Calculated properties

PBEsol gives the (100) face of beta-TiCu₄ (film 6.7 angstroms in thickness) a N(E) within ~0.4 eV of E_F of 0.660 states/eV per atom.

HSE03 gives HfRh₂Ga (I4/mmm) a N(E) within ~0.4 eV of E_F of 0.223 states/eV per atom.

r²SCAN+rVV10 predicts that cobalt incorporated on the ruthenium sublattice (site 1 of 2) in 9R-BaRuO₃ (dopant: Co, 16.7%) has a N(E) within ~0.4 eV of E_F of 0.324 states/eV per atom, a spin polarization P close to the Fermi level of 27.43 %, a total spin moment per cell of 2.93 Bohr magnetons and a largest single-site spin moment (m_max) of 1.412 Bohr magnetons.

r2SCAN gives neutral hydrogen in an interstitial position in Sc₆NbO₁₂ (R-3) (supercell size: 38 atoms) a N(E) within ~0.4 eV of E_F of 0.487 states/eV per atom.

LDA predicts that a neutral carbon vacancy (site 1 of 2) in Zr₆C₃O₂ (C2/m) (supercell size: 33 atoms) has a N(E) within ~0.4 eV of E_F of 0.382 states/eV per atom.

HLE17 predicts that a neutral phosphorus vacancy in Y₂Ir₅P₂ (P4/mmm) (supercell size: 36 atoms) has a N(E) within ~0.4 eV of E_F of 0.530 states/eV per atom.

OFR2 predicts that arsenic incorporated on the silicon sublattice (site 3 of 3) in PtPdSi (Pm) (substituted fraction x = 1/12) has a N(E) within ~0.4 eV of E_F of 0.190 states/eV per atom.

HSEsol predicts that Zr substituting for Ti in TiTa2Nb3C3 (R3) (1 in 4) has a N(E) within ~0.4 eV of E_F of 0.397 states/eV per atom.